Simulation summary

Task: estimate the PET-MAD-S 1.6+D3(BJ) (machine-learned potential) result for the (100) face of BaZnPF (P4/nmm) (4.2 Å film).
Answer: surface energy σ 0.85 J/m^2

Q: What does r2SCAN give for the (11-20) face of lutetium trifluoride (LuF₃) (P-3m1) (3.9 Å film)?
A: The surface energy σ is 0.34 J/m^2.

Task: estimate the PBE+D3(BJ) result for the (001) face of LuGaO₃ (C2/m) (11.9 Å film) (remark: doubtful: it includes the strain energy of another functional's geometry).
Answer: surface energy σ 1.77 J/m^2

Q: What does r2SCAN give for the (11-20) face of ordered Ga₀.₈Al₀.₂As (R3m) (8.1 Å film) (remark: doubtful: it includes the strain energy of another functional's geometry)?
A: The surface energy σ is 0.73 J/m^2.